Calculated properties

## aqueous cleavage of the Hf-O bond of Hf(OH)3-OTi(OH)3 (a cluster model of doped or mixed HfO2) by HF, 1 M etchant, 3 more waters treated explicitly, bond from the metal to the incoming group forms first
ωB97M-V/SMD//B3LYP-D4 results
remark: this method missed its lab check; includes the metal's uptake of water; the metal may hold too few waters; forms with a further bridge, which can be much lower, were left out
second-intermediate free energy referenced to the free reactants (bond not yet broken, entering group other than water bonded to the metal, 25 °C): -85.3 kJ/mol

## aqueous OH⁻-mediated cleavage of Si-O in Si(OH)3-OAl(OH)3⁻, a cluster mimicking Al silicate, microsolvated by 3 extra waters, 1 mol/L etchant, associative route
LC-ωPBE-D3(BJ)/SMD//B3LYP-D4 results
remark: this method missed its lab check; continuum solvation is poor at so high a charge; includes the metal's uptake of water; the metal may hold too few waters; forms with a further bridge, which can be much lower, were left out
G(INT2, adduct) − G(separated reactants) at 25 °C: 58.5 kJ/mol
ΔG‡ for Si-O bond cleavage via TS3 measured from the separated reactants at 25 °C: 72.9 kJ/mol

## the aqueous cleavage of the Si-O bond of SiF3-OSi(OH)3 (a cluster model of SiO2) by HF, 1 further explicit water, etchant at 1 mol/L, associative path
r2SCAN-D4/SMD//B3LYP-D4 results
remark: this method missed its lab check; a structure keeps a stray imaginary mode
G(INT2, adduct) − G(separated reactants) at 25 °C: 17.8 kJ/mol

## Si–Ge bond cleavage in SiH2(GeH3)-GeH3 (a cluster model of SiGe) by HF in aqueous solution, microsolvated by 4 extra waters, 1 mol/L etchant, associative route
r2SCAN-D4/SMD//B3LYP-D4 results
remark: this method missed its lab check; a structure keeps a stray imaginary mode
free energy of intermediate 2, with the bond cleaved and a new group on the centre, relative to the isolated reactants at 25 °C: 94.3 kJ/mol